Computed values

formula  space group  case  theory  result
WSeTe  -  sheet, -0.5% biaxial strain in its plane  DFT-PBEsol  average distance from each atom to its closest neighbor 2.588 Å; out-of-plane distance between the outermost atoms 3.502 Å; min. Te–1NN distance 2.697 Å; d_max from Te to its first coordination shell 2.697 Å
Ge  -  ultrathin sheet  DFT-PBE  average distance from each atom to its closest neighbor 2.377 Å; out-of-plane distance between the outermost atoms 0.000 Å; unit cell dimension a 4.116 Å; mean bond length between the Ge site and its 3 nearest neighbours 2.377 Å
sodium yttrium zirconium oxide NaYZr2O6  Cm, monoclinic  lattice fixed to that of NaLaZr2O6  DFT-PBE  average distance from each atom to its closest neighbor 2.099 Å; mean bond length between the Y site and its 5 nearest neighbours 2.343 Å
vacancy-ordered double perovskite Cs2PtCl6  Fm-3m  +1% uniaxial strain along [111], other dimensions held  DFT-PBEsol  average distance from each atom to its closest neighbor 2.609 Å; min. Pt–1NN distance 2.323 Å; d_max from Pt to its first coordination shell 2.323 Å
yttrium scandium indium nitride Y2Sc3InN6  Cm, monoclinic  -3.6% biaxial strain in (001), no Poisson relaxation  DFT-PBE  average distance from each atom to its closest neighbor 2.229 Å; min. Sc–1NN distance 2.205 Å; d_max from Sc to its first coordination shell 2.276 Å
Sn3GeSi3  Cm, monoclinic  shear strain of +1.5% between the [001] and [010] directions  DFT-r2SCAN  average distance from each atom to its closest neighbor 2.477 Å; min. Sn–1NN distance 2.576 Å; d_max from Sn to its first coordination shell 2.828 Å
WMoSe2Te2  P3m1  -1.5% biaxial strain in the (0001) plane, other dimensions held  PBE+D3(BJ)  average distance from each atom to its closest neighbor 2.587 Å; min. Mo–1NN distance 2.524 Å; d_max from Mo to its first coordination shell 2.698 Å
Ga4AlP4As  Imm2, orthorhombic  +1.6% biaxial strain in (001), no Poisson relaxation  DFT-PBEsol  average distance from each atom to its closest neighbor 2.395 Å; min. Al–1NN distance 2.393 Å; d_max from Al to its first coordination shell 2.452 Å
InGaSe2  -  sheet, +1.2% biaxial strain in its plane  DFT-PBEsol  average distance from each atom to its closest neighbor 2.564 Å; out-of-plane distance between the outermost atoms 5.050 Å; min. Ga–1NN distance 2.514 Å; d_max from Ga to its first coordination shell 2.608 Å
sodium zinc niobium oxide Na2ZnNbO4  P-6m2, hexagonal  lattice fixed to that of Na2ZnVO4  DFT-PBE  average distance from each atom to its closest neighbor 2.007 Å; mean bond length between the Nb site and its 2 nearest neighbours 1.896 Å
calcium zirconium titanium oxide Ca2ZrTiO6  I4/m, tetragonal  lattice fixed to that of Sr2ZrTiO6  DFT-PBE  average distance from each atom to its closest neighbor 2.119 Å; mean bond length between the Ca site and its 12 nearest neighbours 2.874 Å
hafnium niobium titanium oxide HfNbTi2O8  Cmm2, orthorhombic  shear strain of +1.5% between the [100] and [001] directions  DFT-PBEsol  average distance from each atom to its closest neighbor 1.976 Å; min. Hf–1NN distance 2.053 Å; d_max from Hf to its first coordination shell 2.081 Å
lithium niobium bismuth oxide Li2NbBiO6  R3, rhombohedral  +3.6% biaxial strain in (0001), no Poisson relaxation  DFT-PBE  average distance from each atom to its closest neighbor 2.063 Å; min. Li–1NN distance 2.181 Å; d_max from Li to its first coordination shell 2.431 Å
SnSiGe2  P-4m2  -3% uniaxial strain along [100], other dimensions held  DFT (LDA)  average distance from each atom to its closest neighbor 2.433 Å; min. Ge–1NN distance 2.384 Å; d_max from Ge to its first coordination shell 2.566 Å
niobium tungsten sulfide NbWS4  -  ultrathin sheet, strained +2% along both in-plane axes  DFT-PBEsol  average distance from each atom to its closest neighbor 2.422 Å; out-of-plane distance between the outermost atoms 3.084 Å; min. Nb–1NN distance 2.452 Å; d_max from Nb to its first coordination shell 2.481 Å
ruthenium nickel germanide RuNiGe2  P4/mmm, tetragonal  lattice fixed to that of RuNiSi2  DFT-PBEsol  average distance from each atom to its closest neighbor 2.461 Å; mean bond length between the Ge site and its 14 nearest neighbours 2.646 Å
HfVRe intermetallic  Imma, orthorhombic  shear strain of +1.5% between the [001] and [100] directions  DFT-PBEsol  average distance from each atom to its closest neighbor 2.714 Å; min. V–1NN distance 2.566 Å; d_max from V to its first coordination shell 2.593 Å
Ta4RuS8  P-3m1  +3% biaxial strain in the (0001) plane, other dimensions held  PBE+D3(BJ)  average distance from each atom to its closest neighbor 2.474 Å; min. Ru–1NN distance 2.399 Å; d_max from Ru to its first coordination shell 2.399 Å
yttrium scandium gallium nitride YSc2Ga2N5  R3m, rhombohedral  lattice fixed to that of YSc2In2N5  DFT-PBE  average distance from each atom to its closest neighbor 2.287 Å; mean bond length between the Ga site and its 6 nearest neighbours 2.298 Å
NbTi3Al4  Pmmm  on the lattice of NbTi3Si4  DFT-PBEsol  average distance from each atom to its closest neighbor 2.590 Å; mean bond length between the Al site and its 12 nearest neighbours 2.751 Å
MnCoP  P-62m  +2.4% biaxial strain in the (0001) plane, other dimensions held  DFT-PBE  average distance from each atom to its closest neighbor 2.320 Å; min. Mn–1NN distance 2.426 Å; d_max from Mn to its first coordination shell 2.735 Å
TiN  Fm-3m  on the lattice of HfN  DFT-PBEsol  average distance from each atom to its closest neighbor 2.248 Å; mean bond length between the Ti site and its 6 nearest neighbours 2.248 Å
CaAg5  P6/mmm  on the lattice of SrAg5  DFT-PBEsol  average distance from each atom to its closest neighbor 2.876 Å; mean bond length between the Ca site and its 18 nearest neighbours 3.497 Å
NaMg14V intermetallic  P-6m2, hexagonal  +1.6% biaxial strain in (0001), no Poisson relaxation  DFT-PBEsol  average distance from each atom to its closest neighbor 3.096 Å; min. Mg–1NN distance 3.046 Å; d_max from Mg to its first coordination shell 3.269 Å